Formula, Symmetry, System, Method, Remark, Result
TaNbMoMn intermetallic, P4mm, "(110)-oriented surface, film thickness 8.8 Å", HISS, "doubtful: the cells may be in different spin or electronic states, so their differences needn't come from the stated change", DOS near EF (about ±0.2 eV) 0.566 states/eV per atom
RuRhAl2 intermetallic, Fm-3m, "(110)-oriented surface, film thickness 8.4 Å", PBEsol, -, work function Φ 4.78 eV
AuAg4 intermetallic, -, "slab cut parallel to the (001) plane, around 10 Å thick, {100} surface in the parent cubic setting", LDA, -, work function Φ 4.60 eV
La2SiO5, P21/c, "V substituting for Si, 1 in 4", HSE06, -, lattice parameter a 9.359 angstrom; unit-cell edge length b 7.681 angstrom; cell parameter along the c axis 6.988 angstrom; average distance from the dopant site to its 4 nearest neighbors 1.770 angstrom; volume change per atom 1.240 %
Pt2ZnSi2 (platinum zinc silicide), C2/m, "(110)-oriented surface, film thickness 8.2 Å", optB88-vdW, doubtful: it includes the strain energy of another functional's geometry, γ_surf 1.49 J m⁻²
HgGeSb2, I-42d, -, LDA, -, DOS near EF (about ±0.2 eV) 0.086 states/eV per atom
Mg4NiZn intermetallic, Fmmm, "Sn replacing Zn, 1/4 substitution", PBEsol, -, substitution energy -0.25 eV
Ba4CaAl5Sn intermetallic, P-6m2, "neutral missing Al atom (3-fold site), 33-atom supercell, elemental reference states", r2SCAN, -, formation enthalpy 1.12 eV
CdCu2GeSeTe3, Cm, -, PET-OMat-S (machine-learned potential), -, enthalpy of formation -0.22 eV per atom
Ca2Au4AgGa3 intermetallic, P-4m2, -, PBEsol, -, DOS near EF (about ±0.4 eV) 0.403 states/eV per atom
RaCuB2O5, C2, -, HSE06, -, calculated energy gap between occupied and unoccupied states 3.877 eV; maximum atom-resolved spin moment 0.756 Bohr magnetons
V3Au2 intermetallic, I4/mmm, "(110)-oriented surface, film thickness 8.6 Å", HISS, -, calculated band gap 0.00 eV